Simulation summary

| Crystal | Symmetry | Case | Functional | Remark | Result |
|---|---|---|---|---|---|
| GdFeO3-type GaO$_{3}$Tb | - | - | r2SCAN+U | - | ΔH$_{f}$ -3.1 eV per atom |
| bismuth platinum telluride BiPt$_{2}$Te$_{3}$ | P3m1 | - | r2SCAN+rVV10 | - | ΔH$_{f}$ -0.4 eV per atom |
| gallium aluminum nitride Ga$_{2}$AlN$_{3}$ | Cmc2$_{1}$ | - | DFT (r2SCAN) | - | IR intensity of the strongest mode 1595 km/mol per formula unit; summed intensity of all IR-active modes per unit volume 85.56 km/mol per Å³; strongest IR peak intensity normalized to the sum of all IR intensities 28 %; ω$_{max}$(Γ) without LO-TO splitting 718 1/cm |
| Sc2MgZn3 | P-3m1 | (10-14) surface | DFT (r2SCAN) | - | work function φ 3.9 eV |
| HfTa3Si2 | Fmm2 | - | r2SCAN, for the best-conducting or the mean polarisation | above a zero of ε1 at 1.45 eV that is too damped to count | E$_{pl}$ of the lowest plasmon mode (best-conducting or average polarization) 20.95 eV |
| cadmium beryllium telluride CdBe$_{4}$Te$_{5}$ | I$\bar{4}$m2 | - | HSE06+D3 | - | calculated minimum direct band gap 2.33 eV; calculated band gap in the presence of spin-orbit coupling 2.05 eV; volumetric mass density 5.57 g cm⁻³; decomposition energy ΔE$_{d}$ (compound minus competing phases) 37 meV/atom |
| magnesium gallium sulfide Mg$_{3}$Ga$_{2}$S$_{6}$ | R3 | temperature: 300 | Boltzmann equation in PET-MAD, on a structure that the potential relaxed and DFT didn't | - | orientationally averaged κ$_{ph}$ at T = 300 K from the BTE with MLIP force constants 6.74 W/mK; lattice thermal conductivity along the most conductive direction at 300 K from the Boltzmann transport equation with a machine-learned potential 6.77 W/mK; lattice thermal conductivity along the least conductive direction at 300 K (BTE, machine-learned potential) 6.72 W/mK; κ$_{L}$,max/κ$_{L}$,min at 300 K (MLIP, BTE) 1.01; MLIP-BTE average κ$_{lat}$ at 300 K with no isotope scattering 6.81 W/mK; avg. phonon linewidth/frequency (300 K, BTE, ML potential) 1.19 % |
| Hf$_{4}$N$_{2}$Si | Cmcm | - | r2SCAN, from the optical spectrum | - | Drude plasma energy ħω_p 2.89 eV |
| Ba5In2Sb6 | Pbam | - | r2SCAN+rVV10 | - | r2SCAN-BTE κ$_{l}$ ∥ a at 300 K 1.18 W/mK; r2SCAN lattice thermal conductivity κ$_{L}$ in the b direction at 300 K from the phonon Boltzmann equation 0.88 W/mK; κ$_{ph}$ ∥ c (300 K, BTE, r2SCAN) 1.60 W/mK; mean free path above which phonons carry half of the heat at 300 K (Boltzmann transport, r²SCAN) 26.5 nm; Tr(κ$_{L}$)/3 of the isotopically pure material at 300 K (BTE, r2SCAN functional) 1.22 W/mK; four-phonon (4ph) share of scattering among the phonons responsible for heat transport at 300 K from the Peierls–Boltzmann equation in r2SCAN 5.5 % |
| barium indium phosphide BaIn$_{2}$P$_{2}$ | P2$_{1}$/m | - | DFT (r2SCAN) | - | lattice contribution to the thermal conductivity at 300 K, maximized over direction (Boltzmann equation, r2SCAN functional) 4.41 W/mK |
| dolomite-type B$_{2}$BaO$_{6}$Sn | - | - | DFT (r2SCAN) | - | volumetric mass density 4.80 g cm⁻³; decomposition energy ΔE$_{d}$ (compound minus competing phases) -22 meV/atom; energy of cohesion 6.08 eV per atom |
| LiAsF$_{6}$·H$_{2}$O | Imma | - | r2SCAN+rVV10 | - | K$_{0}$ 30 GPa |
| Bi$_{2}$SeTe$_{2}$ | R$\bar{3}$m | temperature: 600, bands: hse06 | Boltzmann transport with scattering in proportion to the density of states (r2SCAN's bands fitted to HSE06's, with spin-orbit coupling) | - | S (undoped, T = 600 K, τ⁻¹ ∝ DOS) 27 μV K⁻¹ |
| barium cadmium gallium oxide BaCdGa$_{4}$O$_{8}$ | P$\bar{3}$1m | - | HSEsol | - | calculated energy gap 3.9 eV |
| NSiY$_{3}$ | P4/mbm | - | DFT-PBEsol | - | ΔH$_{f}$ -1.1 eV per atom |
| KO$_{8}$P$_{2}$Ta | P2$_{1}$/c | (001) surface plane | DFT (r2SCAN) | - | surface formation energy 0.3 J/m² |